Calculated properties

| Crystal | Method | Remark | Result |
|---|---|---|---|
| cubic ZnS(110)/monoclinic HfSe3(001) heterointerface | r²SCAN+rVV10 with HSE06 band edges | - | Ev(ZnS) - Ev(HfSe3) -0.41 eV; Ec(ZnS) - Ec(HfSe3) 2.17 eV |
| P42/mnm SnO2(110) on Fd-3m Si(110) | r²SCAN+rVV10 with HSE06 band edges | - | Ev(SnO2) - Ev(Si) -2.92 eV; Ec(SnO2) - Ec(Si) -1.18 eV |
| cubic BaF2(110)/cubic FeSi(110) heterointerface | r²SCAN+rVV10 with HSE06 band edges | - | Ev(BaF2) - Ev(FeSi) -4.99 eV; Ec(BaF2) - Ec(FeSi) 2.39 eV |
| tetragonal ZnSiAs2(110)/tetragonal InGaP2(112) [zincblende (110)] heterointerface, lattice match 3 | r²SCAN+rVV10 with HSE06 band edges | not checked against measurements | Ev(ZnSiAs2) - Ev(InGaP2) 0.26 eV; Ec(ZnSiAs2) - Ec(InGaP2) 0.17 eV |
| I-42d CuBS2(101) on I-43d Bi4Ge3O12(110) | r²SCAN+rVV10 with HSE06 band edges | - | Ev(CuBS2) - Ev(Bi4Ge3O12) 1.51 eV |
| cubic Si(111)/hexagonal MoSe2(0001) heterointerface | r²SCAN+rVV10 with HSE06 band edges | - | Ev(Si) - Ev(MoSe2) 0.27 eV; Ec(Si) - Ec(MoSe2) -0.02 eV |
| monoclinic NdS2(100)/cubic BAs(110) heterointerface | r²SCAN+rVV10 with HSE06 band edges | 4f levels left out | Ev(NdS2) - Ev(BAs) -0.90 eV; Ec(NdS2) - Ec(BAs) -1.64 eV |
| cubic GaP(111)B/trigonal SnS2(0001) heterointerface | r²SCAN+rVV10 with HSE06 band edges | - | Ev(GaP) - Ev(SnS2) 1.60 eV; Ec(GaP) - Ec(SnS2) 1.53 eV |
| orthorhombic DyCl3(001)/tetragonal CsN3(112) heterointerface | r²SCAN+rVV10 with HSE06 band edges | 4f levels left out | Ev(DyCl3) - Ev(CsN3) -1.85 eV; Ec(DyCl3) - Ec(CsN3) -2.47 eV |
| tetragonal MgF2(101)/orthorhombic Mg2PN3(100) heterointerface | r²SCAN+rVV10 with HSE06 band edges | - | Ev(MgF2) - Ev(Mg2PN3) -4.54 eV; Ec(MgF2) - Ec(Mg2PN3) -0.06 eV |
| I-42d CdSnAs2(110) on P63/mmc WSe2(0001) | r²SCAN+rVV10 with HSE06 band edges | - | Ev(CdSnAs2) - Ev(WSe2) 0.06 eV; Ec(CdSnAs2) - Ec(WSe2) -1.16 eV |
| cubic ScN(100)/tetragonal HfGeO4(001) heterointerface | r²SCAN+rVV10 with HSE06 band edges | - | Ev(ScN) - Ev(HfGeO4) 3.97 eV; Ec(ScN) - Ec(HfGeO4) -1.35 eV |